Calculated properties

CuGePS (R3m), O replacing P (O_P), at the chemical potential limit most favorable to the defect
functional: r²SCAN with HSE06 band edges
formation energy at the VBM for charge state -1: 2.71 eV

cubic STO (Pm-3m), Ni replacing Sr (Ni_Sr)
functional: r²SCAN with HSE06 band edges
remark: The perfect crystal gains by a distortion that a defect or a carrier set off in another calculation, so it is probably unstable at 0 K, and these numbers are for the undistorted form
(2+/+) level relative to the valence band maximum: 0.65 eV
(2+/+) level's depth below the conduction band minimum: 2.69 eV
(+/0) level relative to the valence band maximum: 1.60 eV
(+/0) level's depth below the conduction band minimum: 1.74 eV
(0/-) level relative to the valence band maximum: 2.83 eV
(0/-) level's depth below the conduction band minimum: 0.50 eV

Y2Ni2In (Cmmm), (010) face, top layer Y, then Ni
functional: r²SCAN
work function: 2.81 eV

BiS2 (C2/m), (010) surface, ending in BiS2 over BiS2
functional: r²SCAN+rVV10
energy of occupied surface states above the valence band maximum: 0.13 eV
azimuthally averaged tensile surface stress: 0.0 N/m

BaRuRhGe2 (I-4m2), (001) face, top layer half a layer of Ba, then Ge
functional: r²SCAN
azimuthally averaged tensile surface stress: 0.5 N/m

α-stannous oxide, N-vacancy pair (N_O–V_O)
functional: HSE06
Eb (Fermi energy at the valence band edge, energy released on pairing): 0.61 eV
Eb (Fermi energy at mid-gap, energy released on pairing): 0.55 eV
Eb (Fermi energy at the conduction band edge, energy released on pairing): 0.15 eV
Eb (neutral defects, energy released on pairing): 0.58 eV

La2O2Se (P-3m1), Mg on La's site
functional: HSE06
remark: further charges may be stable
(0/-) level relative to the valence band maximum: 0.34 eV
(0/-) level's depth below the conduction band minimum: 3.04 eV

SrSc2S4 (Pnma), S monovacancy (V_S), Wyckoff position 4c at (0.38, 0.25, 0.53)
functional: HSE06
remark: further charges may be stable
(2+/+) level relative to the valence band maximum: 2.21 eV
(2+/+) level's depth below the conduction band minimum: 0.12 eV
(+/0) level relative to the valence band maximum: 2.30 eV
(+/0) level's depth below the conduction band minimum: 0.03 eV

CdBe2Se3 (Fdd2), Al on Be's site, site 8a at 0 0 0.5, in the growth that favours it most
functional: r²SCAN with HSE06 band edges
formation energy at the VBM for charge state +1: -1.56 eV
formation energy at the VBM for charge state -1: 4.36 eV

ScGa7N8 (Cm), (001) face, top layer ScGaN2, then Ga2N2 and, on the other side, top layer Ga2N2, then Ga2N2 and Ga2N2
functional: r²SCAN
average surface energy: 1.69 J m⁻²
energy of occupied surface states above the valence band maximum: 0.36 eV
unoccupied surface-state position below the conduction band edge: 0.27 eV
average isotropic surface stress (positive = tensile): -0.1 N/m

Mg2TeS (P3m1), Dy replacing Mg (Dy_Mg), position 1a, x/a = 0, y/b = 0, z/c = 0
functional: r²SCAN+rVV10 with HSE06 band edges
remark: further charges may be stable; 4f levels left out
(+/0) level relative to the valence band maximum: 2.25 eV
(+/0) level's depth below the conduction band minimum: 0.15 eV

hexagonal gallium(II) telluride, I replacing Te (I_Te)
functional: HSE06
remark: further charges may be stable
(+/-) level relative to the valence band maximum: 0.79 eV
(+/-) level's depth below the conduction band minimum: 0.10 eV